Formula & Space group & Functional & Result \\
\hline
TaTeS & P21/m & r2SCAN+rVV10 & calculated layer band gap 0.00 eV \\
CaTi$_{8}$S$_{16}$ & #164 & r2SCAN+rVV10 & calculated layer band gap 0.00 eV \\
HfTeS4 & C2/m & HSE & calculated layer band gap 1.78 eV \\
Ac2SnI2 & R-3m & r2SCAN+rVV10 & calculated layer band gap 0.62 eV; calculated layer least direct gap 0.69 eV; calculated layer band gap with spin-orbit coupling 0.51 eV \\
C$_{6}$H$_{6}$IKO$_{4}$S & #14 & HSE & calculated layer band gap 4.68 eV \\
ScInTe$_{3}$ & #36 & r2SCAN+rVV10 & calculated layer band gap 0.83 eV; calculated layer least direct gap 0.99 eV; calculated layer band gap with spin-orbit coupling 0.63 eV \\
PbC$_{12}$N$_{4}$H$_{10}$Br$_{2}$ & #2 & HSE & calculated layer band gap 1.56 eV \\
Ba$_{8}$Au$_{3}$Zn & #166 & r2SCAN+rVV10 & calculated layer band gap 0.00 eV \\
Pb4Bi2Po2S5 & R-3m & HSE & calculated layer band gap 1.05 eV \\
AgNb$_{2}$Se$_{2}$S$_{4}$ & #12 & r2SCAN+rVV10 & calculated layer band gap 0.00 eV \\
Bi$_{2}$S$_{3}$ & #166 & HSE & calculated layer band gap 1.72 eV \\
NiPtS$_{4}$ & #12 & HSE & calculated layer band gap 1.32 eV \\
C$_{14}$H$_{14}$Br$_{2}$N$_{4}$Pb & #13 & HSE & calculated layer band gap 2.09 eV \\
GaS & R-3m & r2SCAN+rVV10 & calculated layer band gap 2.98 eV; calculated layer least direct gap 3.09 eV \\
Sr(ClO$_{2}$)$_{2}$ & #68 & HSE & calculated layer band gap 4.69 eV \\
HfS$_{3}$ & #63 & HSE & calculated layer band gap 2.00 eV \\
AgRh2F12 & P-1 & HSE & calculated layer band gap 1.76 eV \\
Nb2NiSe2S4 & C2/m & r2SCAN+rVV10 & calculated layer band gap 0.00 eV \\
SrCeBr$_{6}$ & #15 & HSE & calculated layer band gap 2.84 eV \\
Co2MnO6 & P-1 & HSE & calculated layer band gap 2.75 eV \\
MnS$_{2}$O$_{6}$F$_{2}$ & #147 & HSE & calculated layer band gap 6.53 eV \\
TaVTe$_{3}$ & #12 & r2SCAN+rVV10 & calculated layer band gap 0.00 eV \\
C$_{7}$H$_{5}$N$_{4}$Tl & #15 & HSE & calculated layer band gap 4.16 eV \\
BiAlS & C2/m & r2SCAN+rVV10 & calculated layer band gap 0.00 eV \\